First-principles data

formula	symmetry	theory	result
Mg3 Pt2 Rh1	P4/mmm	DFT (r2SCAN)	real part of the dielectric function at 633 nm -15; optical dielectric constant (imaginary part, 633 nm) 15
C28H16Cu2F8N2O10	P-1	r2SCAN+rVV10	elastic tensor component C11 27.3 GPa; elastic tensor component C12 13.7 GPa; elastic tensor component C13 17.0 GPa; elastic tensor component C22 63.2 GPa; elastic tensor component C23 27.9 GPa; elastic tensor component C33 39.9 GPa
RaGdSi4N7	P63mc	DFT (r2SCAN)	net magnetic moment μ 0.54 μ_B/atom
Pb1 Pu2 Te6 Tl3	C2/m	r2SCAN+rVV10	mean atomic volume 35.2 Å³ per atom